1. dimerized Si(100) (2×1) precovered with one H per dimer atom and loaded with an additional 0.8 HCl per nm², recoil ejection of SiH2 from the surface, 1.18 nm² cell, 0 K, initial velocity along the outward normal given to the whole SiH2 unit, which is anchored by 2 Si-Si bonds and whose Si sits 1.78 Å below the top atom: r2SCAN (remark: this method missed its lab check on differences between elements' cohesive energies) unrelaxed binding energy of SiH2 (cost of removal as a neutral unit, all atoms fixed) 5.10 eV